First-principles data

Task: estimate the RPBE//r2SCAN+rVV10 result for the reaction PH3(g) + CH3* → PH2* + CH4(g) (exchange with a surface group; the molecule's H atom bonds to the surface group's C atom, and the rest of the molecule stays on the surface) at a surface Al atom on AlSb (110) surface, otherwise clean (neighbouring Sb site occupied by H, cell area 1.61 nm²) (remark: not checked against measurements; the barrier may be largely the molecule's release from another site).
Answer: energy barrier measured from the adsorbed state 1.30 eV, relative energy of the transition state (zero = separated reactants) 0.83 eV and reverse barrier from the adsorbed products 1.01 eV

Task: estimate the r2SCAN result for an O atom (bonded to 1 Ga and 3 Zn; 3.34 Å from the defect) at an O vacancy (charge 0; the missing O was bonded to 1 Ga and 3 Zn; nearest metals Ga at 1.4 Å, Zn at 2.0 Å, Zn at 2.4 Å, Zn at 2.5 Å and Ga at 3.4 Å) in amorphous Ga-Zn oxide (Ga:Zn = 1:2) (remark: such values missed their lab check; a learned potential made the glass; includes a lasting rearrangement of the glass).
Answer: oxygen-17 quadrupolar coupling C_Q 2.67 MHz and asymmetry parameter of the nuclear quadrupole interaction 0.83

Q: What does DD-PBE0 on HSE06 geometries give for a vacancy on the oxygen sublattice next to a lanthanum-for-hafnium substitution in ZrHfO4 (space group #7) (polar orthorhombic phase, Hf and Zr in alternate (001) planes, charge 0, spin 1/2, on the O site with 2 Hf and 1 Zr at a mean 2.11 Å, about C1 symmetry, nucleus: La with 7 O at 2.30 to 2.82 Å, part of the defect, 3.7 Å from the atom with the most spin)?
A: The local spin population from Voronoi analysis is 0.193 electrons.

Q: What does r2SCAN+rVV10//rev-vdW-DF2 give for SiCl3F(ads) → SiCl3(ads) + F(ads) on C54-TiSi2(131) (Si/Ti termination, a < b < c) (remark: the same calculation in rev-vdW-DF2 missed its lab check; the path may rise further; only an estimate, as no saddle converged; further bonds break past the saddle)?
A: The activation energy (Ea) relative to the adsorbed reactant state is 0.12 eV and the Ea,app (from the gas-phase reactant) is -0.68 eV.

Q: What does HSE06 on r2SCAN geometries give for an O atom (bonded to 1 In and 3 Zn; 3.23 Å from the defect) at an O vacancy (charge 0; the missing O was bonded to 2 In and 1 Zn; nearest metals In at 2.0 Å, In at 2.1 Å, Zn at 2.6 Å, Zn at 2.8 Å and Zn at 3.4 Å) in amorphous InZnO_x (In/Zn = 1/3) (remark: such values missed their lab check; a learned potential made the glass; it may ionize in a larger cell)?
A: The oxygen-17 quadrupolar coupling C_Q is 1.98 MHz.

Task: estimate the HSE06 result for a lanthanum-for-hafnium substitution in hafnon (HfSiO4) (charge 0, spin 1/2, about C1 symmetry, nucleus: Si with 4 O at 1.61 to 1.66 Å, 2.85 Å from the atom with the most spin) (remark: the defect's images may have set the spin's place).
Answer: local spin population from Voronoi analysis -0.004 electrons, spin-up minus spin-down s occupation in the atom's PAW sphere -0.001 electrons and p-orbital spin population in the atom's PAW sphere -0.003 electrons

Task: estimate the HSE06-D3(BJ) on r2SCAN+rVV10 geometries result for one B atom on free-standing pristine monolayer 1H-MoS2 (at the transition state for passing through) (remark: the top may be in a higher spin state; the top is a crossing of two spin states, not a saddle).
Answer: total spin magnetic moment 1 μ_B and calculated Γ-point band gap (81-atom sheet supercell) 0.54 eV

Q: What does HSE06-D3(BJ)//r2SCAN+rVV10 give for the reaction Zr* + 4 F* + DME(g) → ZrF4(DME)(g) (DME = 1,2-dimethoxyethane) at the added Zr atom (originally bonded to 6 F) on β-phase ZrF4(100) with a single added ZrF4 unit (periodic surface cell, 1.54 nm² in area) (remark: not checked against measurements)?
A: The net reaction energy per atom removed is 0.44 eV.

Task: estimate the rev-vdW-DF2 result for the band of the umbrella of CH3 bonded to C (one mode per cell) at the reacting site after the step O-SiMe3* + ZnEt2 → O-ZnEt* + SiMe3Et (earlier: SiMe3(NMe2) binds at O-H and loses NMe2 as HNMe2) on Q³ α-cristobalite SiO2(101) surface (4.9 SiOH nm⁻²) (computational cell 1.6 nm² in area) (remark: such values missed their lab check in r2SCAN+rVV10; the product may have lower forms).
Answer: harmonic frequency ω 1368 cm^-1

Q: What does harmonic transition-state theory on r2SCAN+rVV10//rev-vdW-DF2 give for the dissociation of adsorbed HI into adsorbed H and I on Mo(110) with 1.7 preadsorbed C6H6 per nm² (slab area 1.75 × 10⁻¹⁴ cm² per cell) (remark: the same calculation in rev-vdW-DF2 missed its lab check on clean surfaces' barriers)?
A: The decadic logarithm of the forward rate coefficient in s⁻¹ at 200 °C is 12.8, the decadic logarithm of the forward rate coefficient in s⁻¹ at 300 °C is 12.9, the decadic logarithm of the forward rate coefficient in s⁻¹ at 400 °C is 12.9 and the 300 °C reverse rate constant per site at unit coverages, log10(k/s⁻¹) is -10.5.

Task: estimate the HSE06 on r2SCAN geometries result for an O atom (bonded to 2 Ga and 2 Zn; 3.18 Å from the defect) at an O vacancy holding one H (charge -1; as H on metal; the missing O was bonded to 2 Ga and 2 Zn; nearest metals Ga at 1.8 Å, Zn at 2.1 Å, Zn at 2.1 Å, Ga at 2.4 Å and Ga at 3.3 Å) in amorphous GaZnO_x (Ga/Zn = 2/1) (remark: such values missed their lab check; a learned potential made the glass; metals trap two of the electrons; includes a lasting rearrangement of the glass).
Answer: oxygen-17 quadrupolar coupling C_Q 2.36 MHz

Task: estimate the r2SCAN-D4//ωB97X-D3(BJ) result for the gas-phase formation of WH2Br3 and HBr from WHBr4 and H2 by protonolysis (remark: the same calculation in ωB97M-V missed its lab check on transition metals' reaction enthalpies; strong spin-orbit coupling is left out).
Answer: reaction enthalpy ΔHr (298 K) 83.1 kJ mol⁻¹

Q: What does r2SCAN molecular dynamics give for the recoil ejection of Hf from the surface of S-for-O substituted monoclinic HfO2(-111) at 0.8 atoms/nm², from an initially bare slab (θ = 0° kick along the outward normal to Hf, anchored by 5 Hf-O and 1 Hf-S bonds, 1.13 Å below the highest atom, 1.31 nm² cell, 0 K) (remark: not checked against measurements)?
A: The estimated outward translational kinetic energy of emitted HfOS far from the surface, given a recoil of 17.93 eV is 0.49 eV, the estimated outward translational kinetic energy of emitted HfOS far from the surface, given a recoil of 22.07 eV is 3.55 eV and the estimated outward translational kinetic energy of emitted HfOS far from the surface, given a recoil of 33.16 eV is 11.72 eV.

Task: estimate the r2SCAN ΔSCF result for a Hf atom (bonded to 5 O at 2.01 to 2.43 Å and 2 N at 2.12 to 2.50 Å; bonded to the added N; 2.6 Å into the amorphous HfO2 from the electrode's outer plane) at interstitial N (2.2 Å into the amorphous HfO2 from the electrode's outer plane) in a stack of amorphous HfO2 sandwiched between TiN(001) electrodes (remark: atoms' shifts narrowly missed their lab check; one small model of the interface; the stack has a lower, rebuilt form; includes a wider rearrangement of the stack; the oxide's binding energies are probably too high).
Answer: Hf 4f binding energy relative to gas-phase HfF4 (solid referenced to the Fermi level, gas to the vacuum level) -8.75 eV

Task: estimate the rev-vdW-DF2 result for Al(N(CH3)2)2(CH3O) adsorbed on Al-terminated D023-ZrAl3(110) (remark: this method missed its lab check on binding energies).
Answer: free energy of adsorption with harmonic vibrational contributions at 200 °C and 10 Pa -1.71 eV, free energy of adsorption with harmonic vibrational contributions at 300 °C and 10 Pa -1.36 eV and free energy of adsorption with harmonic vibrational contributions at 400 °C and 10 Pa -1.01 eV

Q: What does r2SCAN give for silver interstitial in amorphous HfO2 (net charge +1, mean of per-cell minimum-energy sites) (remark: this method missed its lab check; a learned potential made the glass)?
A: The distance from Ag to its nearest neighbor is 2.17 angstrom.

Task: estimate the PBEsol (partly with r2SCAN force constants) + T-matrix and Boltzmann transport result for a zirconium-for-indium substitution in wurtzite InN (charge state +1, free-carrier scattering neglected, defect concentration 1 × 10²⁰ cm⁻³, directionally averaged) (remark: the same calculation in r2SCAN missed its lab check on dopants that give free carriers; the defect's scattering is probably a little low; the host's gap nearly or wholly closes in this functional).
Answer: lattice thermal conductivity reduction at 300 K 29 % and increase in thermal resistivity at 300 K 3.6 m K/kW

Task: estimate the rev-vdW-DF2//r2SCAN+rVV10 result for the etch reaction AlF3(s) + 3 Hacnac(g) → Al(acnac)3(g) + 3 HF(g) (acnac = 4-iminopent-2-en-2-olate) of AlF3 bulk (space group R-3c) (remark: only r2SCAN+rVV10 has a lab check's verdict).
Answer: net reaction energy per atom removed 2.64 eV

Q: What does TASK give for V_O near an interface of Hf0.5Zr0.5O2/SiO2/Si(001) (0.6 Å into the amorphous SiO2 from interface 2, the first interface of SiO2 with Hf0.5Zr0.5O2, at a site bonded to 2 Si) (remark: one site in one model; the carrier is trapped on other atoms nearby; not converged with the cell's size; the same calculation in HSE06 missed its lab check)?
A: The effective correlation energy U (negative for negative-U behavior), charge state +1 is -2.21 eV.

Q: What does HSE06 on r2SCAN geometries give for an O atom (bonded to 2 In and 2 Zn at 1.99 to 2.22 Å) in amorphous In-Ga-Zn-O (In:Ga:Zn = 2:1:3) (defect-free, melt-quenched sample 3) (remark: such values missed their lab check; a learned potential made the glass)?
A: The oxygen-17 quadrupolar coupling C_Q is -3.86 MHz.

Q: What does PBEsol ΔSCF on HSE06 geometries give for a Hf atom (bonded to 6 O at 2.00 to 2.20 Å; 2.5 Å from the defect's centre; 4.9 Å into the amorphous HfO2 from the interface) at an O vacancy (charge +2; 3.3 Å into the amorphous HfO2 from the interface) in a stack of amorphous InGaZnO4 with an amorphous HfO2 overlayer (remark: atoms' shifts narrowly missed their lab check; one small model of the interface; the frozen core made Hf's shifts 21% too large in test molecules)?
A: The Hf 4f binding energy shift relative to the average inside the defect-free amorphous HfO2 is 0.30 eV, the Hf 4f binding energy shift due to initial-state effects, relative to the line averaged over the interior of the amorphous HfO2 before the defect is introduced is 0.28 eV and the final-state shift ΔEFS(Hf 4f) vs. the mean line inside a-HfO2 without the defect is 0.02 eV.

Task: estimate the r2SCAN+rVV10 result for the reaction N-H* + Ti(OiPr)4 → N-Ti(OiPr)3* + iPrOH (first ligand exchange) on TiN(111) with a full monolayer of NH in the next-layer N positions (slab model with a 0.93 nm² lateral cell) (remark: crowded by its periodic images).
Answer: transition-state interatomic distance of the H–O bond made in the reaction 1.15 angstrom, transition-state interatomic distance of the Ti–N bond made in the reaction 2.02 angstrom, R(N-H) in the transition-state geometry, bond broken 1.34 angstrom, R(Ti-O) in the transition-state geometry, bond broken 2.14 angstrom and lower limit of the transition-state imaginary frequency 349 cm^-1

Q: What does PBEsol give for the band of the antisymmetric stretch of H bonded to Ge and Si (one mode per cell) at the reacting site after the step Ge2H6(g) → Ge2H5* + H* (at the two atoms of one dimer (bare Ge and bare Ge)) on bare Si(001) slab with the (2×1) reconstruction (computational cell 2.4 nm² in area) (remark: not checked against measurements; the product may have lower forms; rough, from few k-points)?
A: The infrared intensity per cell, sum of the two in-plane polarizations is 1200 km/mol.

Q: What does rev-vdW-DF2 give for the reaction Cu(hfac)(cod)(g) + 1/2 CH3CH2OH(g) → Cu(s) + Hhfac(g) + cod(g) + 1/2 CH3CHO(g) (Hhfac: hexafluoroacetylacetone (enol), cod: 1,5-cyclooctadiene, hfac: hexafluoroacetylacetonate) (remark: this method missed its lab check, putting depositions too far uphill)?
A: The reaction energy (electronic) is 0.42 eV, the reaction free energy at 200 °C with each gas at 1 bar is -0.51 eV, the reaction free energy at 300 °C with each gas at 1 bar is -0.68 eV and the reaction free energy at 400 °C with each gas at 1 bar is -0.85 eV.

Q: What does LDA on rescaled PBEsol geometries give for the (7 -1 1) surface of Ni (space group #225) (unreconstructed (100) vicinal) (remark: not checked against measurements)?
A: The surface energy γ is 2.97 J/m^2.

Task: estimate the r2SCAN result for a single La impurity atom in a borosilicate glass of composition four B to 15 Si (charge q = +2, EF − E_VBM = Eg/2, mean of the per-cell minimum-energy sites) (remark: not checked against measurements; the glass is a bond-switching model).
Answer: heat of solution relative to bulk La -0.34 eV and E_sol (ref. free La atom) -4.27 eV

Q: What does r2SCAN ΔSCF on r2SCAN+rVV10 geometries give for a surface O atom (bonded to Mo of the adsorbate; 3.6 Å above the adsorbate-free surface's top heavy atom) beside reacted MoF6 (split into F5MoO (with O from the slab, on La) and F (on La)) on bare h-La2O3(0001) (coverage = 0.83/nm2) (remark: its lab check passed, but had no case like this; the substrate's O line converged slowly; other products may be lower; a little less sure, as it converged slowly)?
A: The O 1s chemical shift referenced to the substrate's own O 1s line is 3.69 eV and the relaxation contribution to the O 1s chemical shift with respect to the substrate peak is -0.25 eV.

Task: estimate the r2SCAN-D4//ωB97X-D3(BJ) result for the gas-phase formation of W(CH3)4(OH)2 and CH4 from W(CH3)5(OH) and H2O by protonolysis (remark: the same calculation in ωB97M-V missed its lab check on transition metals' reaction enthalpies).
Answer: reaction enthalpy ΔHr (298 K) -135.6 kJ mol⁻¹

Task: estimate the optB88-vdW//rev-vdW-DF2 result for atomic H adsorbed on Si-terminated NiSi2(111) precovered with 10.4 Si per nm² (slab area 1.15 × 10⁻¹⁴ cm² per cell) (remark: the same calculation in rev-vdW-DF2 missed its lab check on clean surfaces).
Answer: formation energy with H2(g) as the reference state -0.58 eV and shift in adsorption energy vs. the clean surface (positive if weaker) -0.28 eV

Task: estimate the HSE06 result for a vacancy on the aluminum sublattice next to a gallium-for-aluminum substitution in w-AlN (charge -1, spin 1, about C1 symmetry, nucleus: Al with 4 N at 1.87 to 1.89 Å, 1.87 Å from the atom with the most spin).
Answer: e²qQ/h of ²⁷Al 3.09 MHz, nuclear quadrupole coupling asymmetry η 0.68, local spin population from Voronoi analysis 0.001 electrons, spin-up minus spin-down s occupation in the atom's PAW sphere -0.003 electrons, p-orbital spin population in the atom's PAW sphere -0.005 electrons and atomic d spin population ρd (PAW sphere) 0.004 electrons

Q: What does ωB97M-V/SMD//B3LYP-D4 give for the aqueous cleavage of the Si-O bond of Si(CH3)2-O in the ring Si(CH3)2O(SiH2O) (a cluster model of a low-k organosilicate) by HF with H3O⁺ (3 more waters included explicitly, 1 mol dm⁻³ etchant with its components already associated, proceeds associatively) (remark: this method missed its lab check)?
A: The Gibbs free energy of activation ΔG‡ at 25 °C for the greatest climb from the reactants or any previously reached minimum is 36.3 kJ mol⁻¹ and the log₁₀(k_TST/s⁻¹) per bond (25 °C, [preassociated etchant] = 1 M) is 6.4.

Q: What does HISS give for interstitial oxygen in amorphous indium zinc oxide (In:Zn = 2:1) (at a site where it rests at charge 0 as a peroxide ion, with O bonded to In at 2.26 Å, In at 2.31 Å, In at 2.34 Å, and O bonded to In at 2.22 Å, In at 2.33 Å, Zn at 2.47 Å, Fermi level at the conduction band minimum, against ½O2) (remark: a learned potential made the glass; not checked against measurements, and a related check on crystals missed; a single hole may be bound too weakly; one site in one model; includes a lasting rearrangement of the glass)?
A: The formation energy of the defect in the -1 charge state is -0.13 eV.